Simulation summary

| crystal | space group | case | functional | result |
|---|---|---|---|---|
| MgAl2NbO6 | R32 | - | GGA-PBEsol | formation energy per atom -2.72 eV atom⁻¹ |
| Ca4GeN4 | P21/c | biaxially strained by -3% in the (010) plane | r²SCAN | electron effective mass 0.40 mₑ |
| LiBGeO4 | I-4 | biaxially strained by +1.2% in the (001) plane | GGA-PBEsol | E(ε) − E(0) 1.153 meV per atom; mean in-plane normal stress in the tension-positive convention 1.557 GPa |
| ordered KLi4Ta0.5Nb0.5O5 | P1 | +1.6% (010) biaxial strain, out-of-plane dimension fixed | HSE | calculated band-gap energy 5.68 eV |
| CdZnTe2 | P-4m2 | -0.8% uniaxial strain along [001] | HSE06@PBE | calculated band-gap energy 1.47 eV |
| ordered In0.25Ga0.5Al0.25Sb | Pmm2 | biaxially strained by -1.5% in the (100) plane | GGA-PBEsol | E(ε) − E(0) 4.533 meV per atom; mean in-plane normal stress in the tension-positive convention -1.576 GPa |
| Na6AsPS4Se4 | P1 | biaxially strained by -0.5% in the (001) plane | GLLB-SC | calculated Eg^dir 2.132 eV |
| Fe6GaAs | P-6m2 | spins ferromagnetic | GGA-PBE | a-axis lattice constant 5.155 Å; c 4.226 Å; density 8.190 g/cm3; mean nearest-neighbour distance 2.514 Å |
| In4N3P | P3m1 | - | PBE+D3 | electronic DOS in a window of about ±0.2 eV centered on the Fermi energy 0.098 states/eV per atom |
| ScBiMn2O6 | R3 | - | SevenNet-l3i5 (machine-learned potential) | Voigt–Reuss–Hill shear modulus 44.64 GPa; isotropic Young's modulus in the Voigt–Reuss–Hill (VRH) scheme 118.8 GPa; c11 198.9 GPa; c12 111.4 GPa; c13 78.79 GPa; c33 146.1 GPa |
| Ir6TaGeSi | P-6 | - | GGA-PBEsol | mean atomic volume 14.2 Å^3/atom |
| NbTi2W3N6 | P3m1 | pressurized to 5 GPa | r²SCAN | a-axis lattice constant 2.856 Å; c 16.88 Å; density 11.47 g/cm3; mean nearest-neighbour distance 2.155 Å; minimum first-shell distance around Ti 2.117 Å; distance from Ti to its farthest first-shell neighbor 2.120 Å |